Calculated properties

Q: What does ωB97M-V/C-PCM//B3LYP-D4 with no outer waters give for the reaction [Cu(H<sub>2</sub>O)<sub>4</sub>]⁺ + C<sub>6</sub>H<sub>15</sub>NO<sub>3</sub> ⇌ [Cu(C<sub>6</sub>H<sub>15</sub>NO<sub>3</sub>)(H<sub>2</sub>O)]⁺ + 3 H<sub>2</sub>O in water (ligand, in any protonation state: triethanolamine) (remark: the same calculation in ωB97M-V/SMD missed its lab check)?
A: The log₁₀ K<sub>bind</sub> (25 °C) is 7.4.

Q: What does PBE0-D3(BJ)/SMD//B3LYP-D4 with 12 explicit outer waters give for the aqueous equilibrium [LaF4(H2O)3]⁻ + F⁻ ⇌ [LaF5(H2O)]²⁻ + 2 H2O (remark: the same calculation in ωB97M-V/SMD missed its lab check; the method's mean absolute error on like measurements is 2.2 log units)?
A: The log₁₀ K<sub>bind</sub> (25 °C) is -3.3.

Task: estimate the LC-ωPBE-D3(BJ)/SMD//B3LYP-D4 with no outer waters result for the aqueous equilibrium [Ga(H2O)6]³⁺ + C6H4NO2⁻ ⇌ [Ga(C6H4NO2)(H2O)4]²⁺ + 2 H2O (ligand, in any protonation state: picolinate) (remark: the same calculation in ωB97M-V/SMD missed its lab check; the method's mean absolute error on like measurements is 8.8 log units).
Answer: log₁₀ K<sub>bind</sub> (25 °C) 21.0

Q: What does LC-ωPBE-D3(BJ)/SMD//B3LYP-D4 with no outer waters give for the aqueous-phase complex formation equilibrium [Ga(H<sub>2</sub>O)<sub>6</sub>]³⁺ + CHO<sub>2</sub>⁻ ⇄ [Ga(CHO<sub>2</sub>)(H<sub>2</sub>O)<sub>5</sub>]²⁺ + H<sub>2</sub>O (ligand, in any protonation state: formate) (remark: the same calculation in ωB97M-V/SMD missed its lab check; the method's mean absolute error on like measurements is 8.8 log units)?
A: The log₁₀ K<sub>bind</sub> (25 °C) is 12.4.

Q: What does ωB97M-V/SMD//B3LYP-D4 with no outer waters give for the aqueous-phase complex formation equilibrium [Al(H<sub>2</sub>O)<sub>6</sub>]³⁺ + C<sub>3</sub>H<sub>6</sub>NO<sub>2</sub>⁻ ⇄ [Al(C<sub>3</sub>H<sub>7</sub>NO<sub>2</sub>)(OH)(H<sub>2</sub>O)<sub>4</sub>]²⁺ + H<sub>2</sub>O (ligand, in any protonation state: L-alaninate) (remark: this method missed its lab check; the method's mean absolute error on like measurements is 8.1 log units)?
A: The log₁₀ K<sub>bind</sub> (25 °C) is 19.3 and the standard Gibbs energy of reaction (Δ<sub>r</sub>G°) at 25 °C is -110.0 kJ mol⁻¹.

Q: What does ωB97M-V/SMD//B3LYP-D4 with no outer waters give for the aqueous equilibrium [FeCl4]⁻ + Cl⁻ + H2O ⇌ [FeCl5(H2O)]²⁻ (remark: this method missed its lab check; the method's mean absolute error on like measurements is 8.1 log units)?
A: The log₁₀ K<sub>bind</sub> (25 °C) is -5.5 and the standard Gibbs energy of reaction (Δ<sub>r</sub>G°) at 25 °C is 31.2 kJ mol⁻¹.

Task: estimate the ωB97M-V/SMD//B3LYP-D4 with no outer waters result for the aqueous equilibrium [In(C2O4)2(H2O)2]⁻ + C2O4²⁻ ⇌ [In(C2O4)3]³⁻ + 2 H2O (ligand, in any protonation state: oxalate) (remark: this method missed its lab check; the method's mean absolute error on like measurements is 8.1 log units).
Answer: log₁₀ K<sub>bind</sub> (25 °C) 13.4 and standard Gibbs energy of reaction (Δ<sub>r</sub>G°) at 25 °C -76.5 kJ mol⁻¹

Task: estimate the r2SCAN-D4/SMD//B3LYP-D4 with 12 explicit outer waters result for NH<sub>3</sub> binding to [Fe(NH<sub>3</sub>)(H<sub>2</sub>O)<sub>5</sub>]²⁺ in water (giving [Fe(NH<sub>3</sub>)<sub>2</sub>(H<sub>2</sub>O)<sub>4</sub>]²⁺ + H<sub>2</sub>O) (remark: the same calculation in ωB97M-V/SMD missed its lab check; the method's mean absolute error on like measurements is 1.9 log units).
Answer: log₁₀ K<sub>bind</sub> (25 °C) 2.1

Q: What does r2SCAN-D4/SMD//B3LYP-D4 with no outer waters give for the aqueous equilibrium [Fe(H2O)6]³⁺ + C2H4O7P2⁴⁻ ⇌ [Fe(C2H5O7P2)(OH)(H2O)3]⁻ + 2 H2O (ligand, in any protonation state: 1-hydroxyethane-1,1-diphosphonate) (remark: the same calculation in ωB97M-V/SMD missed its lab check; the method's mean absolute error on like measurements is 8.8 log units)?
A: The log₁₀ K<sub>bind</sub> (25 °C) is 57.5.

Q: What does PBE0-D3(BJ)/SMD//B3LYP-D4 with 12 explicit outer waters give for the aqueous equilibrium [Ni(NH3)4(H2O)2]²⁺ + NH3 ⇌ [Ni(NH3)5(H2O)]²⁺ + H2O (remark: the same calculation in ωB97M-V/SMD missed its lab check; the method's mean absolute error on like measurements is 2.2 log units)?
A: The log₁₀ K<sub>bind</sub> (25 °C) is 4.4.

Task: estimate the PBE0-D3(BJ)/SMD//B3LYP-D4 with no outer waters result for the aqueous equilibrium [Ge(H2O)4]²⁺ + Cl⁻ ⇌ [GeCl(H2O)2]⁺ + 2 H2O (remark: the same calculation in ωB97M-V/SMD missed its lab check; the method's mean absolute error on like measurements is 8.8 log units).
Answer: log₁₀ K<sub>bind</sub> (25 °C) 16.1

Task: estimate the PBE0-D3(BJ)/SMD//B3LYP-D4 with 12 explicit outer waters result for the reaction [Ni(H<sub>2</sub>O)<sub>6</sub>]²⁺ + C<sub>2</sub>H<sub>6</sub>O<sub>2</sub> ⇌ [Ni(C<sub>2</sub>H<sub>6</sub>O<sub>2</sub>)(H<sub>2</sub>O)<sub>4</sub>]²⁺ + 2 H<sub>2</sub>O in aqueous solution (ligand, in any protonation state: ethylene glycol) (remark: the same calculation in ωB97M-V/SMD missed its lab check; the method's mean absolute error on like measurements is 2.2 log units).
Answer: log₁₀ K<sub>bind</sub> (25 °C) 2.9

Q: What does ωB97M-V/SMD//B3LYP-D4 with no outer waters give for aqueous complex formation ([Mn(H<sub>2</sub>O)<sub>6</sub>]^2+ + H<sub>2</sub>PO<sub>4</sub>^- = [Mn(H<sub>2</sub>PO<sub>4</sub>)(H<sub>2</sub>O)<sub>5</sub>]^+ + H<sub>2</sub>O) (ligand, in any protonation state: phosphate) (remark: this method missed its lab check; the method's mean absolute error on like measurements is 8.1 log units)?
A: The log₁₀ K<sub>bind</sub> (25 °C) is 5.3 and the standard Gibbs energy of reaction (Δ<sub>r</sub>G°) at 25 °C is -30.5 kJ mol⁻¹.

Q: What does r2SCAN-D4/SMD//B3LYP-D4 with no outer waters give for the complexation equilibrium [Zn(H<sub>2</sub>O)<sub>6</sub>]²⁺ + H<sub>2</sub>P<sub>2</sub>O<sub>7</sub>²⁻ ⇌ [Zn(H<sub>2</sub>P<sub>2</sub>O<sub>7</sub>)(H<sub>2</sub>O)<sub>4</sub>] + 2 H<sub>2</sub>O in water (ligand, in any protonation state: pyrophosphate) (remark: the same calculation in ωB97M-V/SMD missed its lab check; the method's mean absolute error on like measurements is 8.8 log units)?
A: The log₁₀ K<sub>bind</sub> (25 °C) is 12.2.

Task: estimate the ωB97M-V/SMD//B3LYP-D4 with 12 explicit outer waters result for the aqueous equilibrium [Cd(H2O)7]²⁺ + CH2N5⁻ ⇌ [Cd(CH2N5)(H2O)5]⁺ + 2 H2O (ligand, in any protonation state: 5-aminotetrazolate) (remark: this method missed its lab check; the method's mean absolute error on like measurements is 1.8 log units).
Answer: log₁₀ K<sub>bind</sub> (25 °C) 5.3 and standard Gibbs energy of reaction (Δ<sub>r</sub>G°) at 25 °C -30.5 kJ mol⁻¹

Task: estimate the LC-ωPBE-D3(BJ)/SMD//B3LYP-D4 with no outer waters result for the aqueous 1:1 reaction of [In(H<sub>2</sub>O)<sub>6</sub>]³⁺ with the C<sub>4</sub>H<sub>4</sub>O<sub>4</sub>²⁻ anion yielding [In(C<sub>4</sub>H<sub>5</sub>O<sub>4</sub>)(OH)(H<sub>2</sub>O)<sub>4</sub>]⁺ plus H<sub>2</sub>O (ligand, in any protonation state: succinate) (remark: the same calculation in ωB97M-V/SMD missed its lab check; the method's mean absolute error on like measurements is 8.8 log units).
Answer: log₁₀ K<sub>bind</sub> (25 °C) 18.8

Task: estimate the ωB97M-V/SMD//B3LYP-D4 with no outer waters result for the aqueous equilibrium [Pd(NH3)2(H2O)2]²⁺ + NH3 ⇌ [Pd(NH3)3(H2O)]²⁺ + H2O (remark: this method missed its lab check; the method's mean absolute error on like measurements is 8.1 log units).
Answer: log₁₀ K<sub>bind</sub> (25 °C) 11.4 and standard Gibbs energy of reaction (Δ<sub>r</sub>G°) at 25 °C -64.9 kJ mol⁻¹

Q: What does ωB97M-V/SMD//B3LYP-D4 with no outer waters give for the aqueous-phase conversion of [CoF<sub>5</sub>(H<sub>2</sub>O)]²⁻ to [CoF<sub>6</sub>]³⁻ by uptake of F⁻ and loss of H<sub>2</sub>O (remark: this method missed its lab check; the method's mean absolute error on like measurements is 8.1 log units; a species may have a lower form)?
A: The log₁₀ K<sub>bind</sub> (25 °C) is 4.9 and the standard Gibbs energy of reaction (Δ<sub>r</sub>G°) at 25 °C is -28.1 kJ mol⁻¹.

Q: What does ωB97M-V/C-PCM//B3LYP-D4 with no outer waters give for the reaction [Fe(H<sub>2</sub>O)<sub>6</sub>]³⁺ + C<sub>6</sub>H<sub>4</sub>NO<sub>2</sub>⁻ ⇌ [Fe(C<sub>6</sub>H<sub>4</sub>NO<sub>2</sub>)(H<sub>2</sub>O)<sub>4</sub>]²⁺ + 2 H<sub>2</sub>O in aqueous solution (ligand, in any protonation state: picolinate) (remark: the same calculation in ωB97M-V/SMD missed its lab check)?
A: The log₁₀ K<sub>bind</sub> (25 °C) is 28.2.

Q: What does PBE0-D3(BJ)/SMD//B3LYP-D4 with no outer waters give for the aqueous equilibrium [Ce(H2O)8]³⁺ + C10H12N2O8⁴⁻ ⇌ [Ce(C10H12N2O8)(H2O)2]⁻ + 6 H2O (ligand, in any protonation state: ethylenediaminetetraacetate) (remark: the same calculation in ωB97M-V/SMD missed its lab check; the method's mean absolute error on like measurements is 8.8 log units)?
A: The log₁₀ K<sub>bind</sub> (25 °C) is 44.7.

Task: estimate the ωB97M-V/SMD//B3LYP-D4 with 12 explicit outer waters result for C<sub>2</sub>H<sub>3</sub>N binding to [Zn(H<sub>2</sub>O)<sub>6</sub>]²⁺ in water (giving [Zn(C<sub>2</sub>H<sub>3</sub>N)(H<sub>2</sub>O)<sub>5</sub>]²⁺ + H<sub>2</sub>O) (ligand, in any protonation state: acetonitrile) (remark: this method missed its lab check; the method's mean absolute error on like measurements is 1.8 log units).
Answer: log₁₀ K<sub>bind</sub> (25 °C) 1.2 and standard Gibbs energy of reaction (Δ<sub>r</sub>G°) at 25 °C -6.7 kJ mol⁻¹

Task: estimate the r2SCAN-D4/SMD//B3LYP-D4 with 12 explicit outer waters result for the aqueous equilibrium [Ga(C2H3O2)(H2O)5]²⁺ + C2H3O2⁻ ⇌ [Ga(C2H3O2)2(H2O)4]⁺ + H2O (ligand, in any protonation state: acetate) (remark: the same calculation in ωB97M-V/SMD missed its lab check; the method's mean absolute error on like measurements is 1.9 log units; a structure keeps a stray imaginary mode).
Answer: log₁₀ K<sub>bind</sub> (25 °C) 2.2

Q: What does r2SCAN-D4/SMD//B3LYP-D4 with no outer waters give for the reaction [Pb(H<sub>2</sub>O)<sub>6</sub>]²⁺ + C<sub>2</sub>H<sub>7</sub>NO ⇌ [Pb(C<sub>2</sub>H<sub>7</sub>NO)(H<sub>2</sub>O)<sub>4</sub>]²⁺ + 2 H<sub>2</sub>O in aqueous solution (ligand, in any protonation state: ethanolamine) (remark: the same calculation in ωB97M-V/SMD missed its lab check; the method's mean absolute error on like measurements is 8.8 log units)?
A: The log₁₀ K<sub>bind</sub> (25 °C) is 5.5.

Task: estimate the ωB97M-V/C-PCM//B3LYP-D4 with no outer waters result for NH<sub>3</sub> binding to [Co(NH<sub>3</sub>)<sub>4</sub>(H<sub>2</sub>O)<sub>2</sub>]²⁺ in water (giving [Co(NH<sub>3</sub>)<sub>5</sub>(H<sub>2</sub>O)]²⁺ + H<sub>2</sub>O) (remark: the same calculation in ωB97M-V/SMD missed its lab check).
Answer: log₁₀ K<sub>bind</sub> (25 °C) 2.4